First-principles data

Calculations on one impact of a neutral 5 eV H atom on (100)-oriented silicon with 10.2 × 10¹⁴ chlorine atoms/cm² added to its bare p(2×2) asymmetric-dimer surface (incident along the normal, aimed at a point 0.1 Å from the highest Si atom, on a line that passes 1.85 Å from Cl 1.0 Å above the top and 0.10 Å from Si at the top, slab at 0 K, depths below the host's highest atom, negative above it) with r²SCAN molecular dynamics (remark: one trajectory, not a mean) yield a kinetic energy of the substrate at t = 13.1 fs of 0.43 eV, a kinetic energy of the substrate at t = 15.3 fs of 0.37 eV, a kinetic energy of the substrate at t = 17.5 fs of 0.29 eV and a kinetic energy of the substrate at t = 58.5 fs of 0.13 eV.